{"compound": "MoN2Ti", "space_group": "P-3m1", "method": "DFT (LDA)", "remark": "doubtful: it includes the strain energy of another functional's geometry", "E_f [eV per atom]": -1.46}
{"compound": "Cs2O", "space_group": "R-3m", "method": "DFT-r2SCAN", "remark": "doubtful: it includes the strain energy of another functional's geometry", "E_f [eV per atom]": -1.13, "observed": "formation enthalpy -82.1 kcal/mol (298 K)"}